Simulation summary

Al substituting for Si in plane 4 (site 4, 4 Si neighbors) at the a-Ti0.33Si0.67/Si interface, sample 2 was studied in r²SCAN, where its excess volume introduced by the dopant equals -0.425 Å³, its remaining energy difference once the dopant is removed equals 0.00011 eV and its size of the volume change retained after the dopant is taken out equals 0.41 Å³.
oxygen on a monolayer of Tc on Ir on Re(0001) at +6% strain was studied in BEEF-vdW (VASP, free layers: 2, k points: 12, layers: 4), where its O adatom adsorption energy (1/4 ML) equals -3.92 eV and its ΔWF at 1/4 ML coverage equals 0.14 eV.
atomic oxygen on the Pd monolayer supported on Ag(111) at a strain of +4% was studied in the mean of r²SCAN and BEEF-vdW, where its O adatom adsorption energy (1/4 ML) equals -1.44 eV, its ΔWF at 1/4 ML coverage equals 0.53 eV and its surface–subsurface layer swap energy with adsorbed O equals 0.27 eV/atom.
the O-doped Cu Σ11(113) GB (interstitial site 1) was studied in r²SCAN, where its average segregation energy per defect equals -0.63 eV, its GB energy equals -0.6 J/m^2 and its excess free volume equals 0.600 Å.